NaLiSe (R-3m) was studied in DFT (r2SCAN), where its mean electron mass equals 0.28 m_e.
Within optB88-vdW, CsKYInCl₆ (R3, rhombohedral) is found to have a mean electron mass of 1.08 m_e.
Within DFT (r2SCAN), Pb3MgS2Se2 (R-3m) is found to have a mean electron mass of 0.27 m_e.
Cd5SSe2Te2 (R3m) was studied in TASK, where its mean electron mass equals 0.16 m_e.
ordered Cs₀.₄Li₀.₆I (C2/m, monoclinic) was studied in DFT (r2SCAN), where its mean electron mass equals 0.34 m_e.
Within HSE12s, Sr3CaBr8 (I4/mmm) is found to have a mean electron mass of 0.34 m_e.
NaInH₄ (Cmcm, orthorhombic) was studied in r²SCAN+D3(BJ), where its mean electron mass equals 0.60 m_e.
Within LMBJ, MgLu₂SiO₆ (R3̄, rhombohedral) is found to have a mean electron mass of 0.49 m_e.
Within r²SCAN+rVV10, PdSiS₃ (C2/m, monoclinic) is found to have a mean electron mass of 0.55 m_e.
Within DFT (LDA), ordered Sn₀.₅Ge₀.₁₂₅Si₀.₃₇₅ (Cm, monoclinic) (remark: doubtful) is found to have a mean electron mass of 0.13 m_e.
ScNbO₄ (Pnc2, orthorhombic) was studied in r²SCAN+D3(BJ)-ATM, where its mean electron mass equals 2.53 m_e.
Within DFT (PBEsol), CsNaY2Se4 (P-6m2) is found to have a mean electron mass of 0.48 m_e.